First-principles data

HSE06, with the vacuum from r2SCAN+rVV10 predicts that the (100) surface of NiPdO4 (space group P2/c) has a HSE06 ionization potential of the most stable surface of 9.21 eV and a depth of the HSE06 conduction band minimum below the vacuum level of 6.70 eV.
HSE06, with the vacuum from r2SCAN+rVV10 gives a (001)-oriented gallium oxybromide surface (space group Pmmn, #59) a HSE06 ionization potential of the most stable surface of 7.51 eV and a depth of the HSE06 conduction band minimum below the vacuum level of 3.63 eV.
HSE06, with the vacuum from r2SCAN+rVV10 predicts that the (0001) surface of K4ZnP2 (space group R-3m) has a HSE06 ionization potential of the most stable surface of 2.84 eV and a depth of the HSE06 conduction band minimum below the vacuum level of 1.15 eV.
HSE06, with the vacuum from r2SCAN gives a (112̄0)-oriented rhombohedral lead scandium tantalate surface a HSE06 ionization potential of the most stable surface of 6.24 eV and a depth of the HSE06 conduction band minimum below the vacuum level of 2.11 eV.
HSE06, with the vacuum from r2SCAN+rVV10 gives a (0001)-oriented LiK₂P surface (space group P6₃/mmc, #194) a HSE06 ionization potential of the most stable surface of 1.83 eV and a depth of the HSE06 conduction band minimum below the vacuum level of 0.47 eV.